Computed values

Calculations on the reaction Ru(tmm)(CO)3 → Ru(tmm)(CO)2* + CO (Ru(tmm)(CO)3 = tricarbonyl(trimethylenemethane)ruthenium) at a full inhibitor layer of (dimethylamino)trimethylsilane (bound by SiMe3(NMe2) + H* → SiC3H9* + C2H7N; 2.5 per nm²), less one molecule per cell, on hydroxylated SiO2(101) in the α-cristobalite phase with 4.9 single (Q³) silanol sites per nm² (surface cell area 1.63 nm², p = 10 Pa) with transition-state theory on HSE06-D3(BJ)//r2SCAN+rVV10 (remark: not checked against measurements; with estimated vibrations) yield a log10 of the site-normalized net reaction rate in s⁻¹ at 150 °C, with competing channels neglected of -14.5, a log10 of the site-normalized net reaction rate in s⁻¹ at 250 °C, with competing channels neglected of -11.8 and a log10 of the site-normalized net reaction rate in s⁻¹ at 350 °C, with competing channels neglected of -9.8.
With transition-state theory on HSE06-D3(BJ)//r2SCAN+rVV10, we obtain for the reaction O-H* + Hf(NMe2)4 → O-Hf(NMe2)3* + HNMe2 (Hf(NMe2)4 = tetrakis(dimethylamido)hafnium) at a full inhibitor layer of pinacolborane (bound by HBpin + H* → BC6H12O2* + H2; 3.3 per nm²), less one molecule per cell, on amorphous HfO2 with 6.7 OH per nm² (1.19 nm² cell, gas at 10 Pa) (remark: not checked against measurements; a surface atom is drawn up, over an unknown barrier; an unconfirmed saddle; one patch of a glass that a learned potential made; the separated products may be too high; with estimated vibrations) a log10 of the site-normalized net reaction rate in s⁻¹ at 150 °C, with competing channels neglected of -31.0, a log10 of the site-normalized net reaction rate in s⁻¹ at 250 °C, with competing channels neglected of -26.1 and a log10 of the site-normalized net reaction rate in s⁻¹ at 350 °C, with competing channels neglected of -22.7.
With optB88-vdW//r2SCAN+rVV10, we obtain for the reaction [C2H6N]* + Mo(cht)(CO)3 → [C2H6N]Mo(cht)(CO)2* + CO (Mo(cht)(CO)3 = tricarbonyl(cycloheptatriene)molybdenum) at a full inhibitor layer of bis(dimethylamino)dimethylsilane (bound by SiMe2(NMe2)2 → SiC4H12N* + C2H6N*; 1.1 per nm²), less one molecule per cell, on pristine TiN(100) (supercell area of 1.78 nm²) (remark: not checked against measurements; a spectator ligand has slipped on or left its metal; an unconfirmed saddle; other bonds change too) an ETS relative to the separated reactants of 0.75 eV and an activation energy from the adsorbed state of 2.67 eV.